Calculated properties

With PBE, we obtain for potassium tetrafluorogallate (KGaF4) [I-4m2, #119] an effective mass of electrons of 0.67 mₑ.
With PBE, we obtain for Al2LuLaO6 [I-42m, #121] an effective mass of electrons of 0.77 mₑ.
Calculations on ordered Rb0.4K0.6Cl [C2/m, #12] with WC yield an effective mass of electrons of 0.38 mₑ.
With optB88-vdW, we obtain for ordered RbCl0.6Br0.4 [Immm, #71] (-0.5% biaxial strain in the (001) plane) an effective mass of electrons of 0.39 mₑ.
Calculations on LaScB2O6 [R-3] (-1.5% uniaxial strain along [11-20]) with PBEsol (remark: doubtful) yield an effective mass of electrons of 2.94 mₑ.
Calculations on NaKHI [P4mm, #99] with LDA yield an effective mass of electrons of 0.39 mₑ.
With rev-vdW-DF2, we obtain for ordered Sn0.25Ge0.75S [Pm, #6] (on the lattice of SnGe3Se4) an effective mass of electrons of 0.34 mₑ.
With r²SCAN+rVV10, we obtain for ordered Sn0.5Ge0.5S [Cc, #9] an effective mass of electrons of 0.24 mₑ.
Calculations on AlGa2InP4 [Pm, #6] (-1% uniaxial strain along [001]) with PBE (remark: doubtful) yield an effective mass of electrons of 0.18 mₑ.
With r2SCAN, we obtain for cubic lead titanate [Pm-3m, #221] (remark: doubtful) an effective mass of electrons of 0.72 mₑ.
With revPBE+D3(BJ), we obtain for Zn5CdS5Se [P3m1, #156] an effective mass of electrons of 0.16 mₑ.
Calculations on a freestanding sheet of ordered Mo0.5W0.5S2 with GFN1-xTB (tight binding) yield an effective mass of electrons of 0.49 mₑ.
Calculations on Pb2HfSnO6 [I4mm] with LDA yield an effective mass of electrons of 0.32 mₑ.
Calculations on Br2Cl3F3 [Cm, #8] (-1.2% uniaxial strain along [010]) with LDA (remark: doubtful: it relaxed to a cell whose proportions differ from the given one's by over 8%) yield an effective mass of electrons of 0.92 mₑ.
With PBE, we obtain for Zn5CdTe6 [C222, #21] an effective mass of electrons of 0.07 mₑ.
Calculations on perovskite potassium nickel trifluoride (+2.4% uniaxial strain along [110], other dimensions held) with PBE (remark: doubtful) yield an effective mass of electrons of 2.30 mₑ.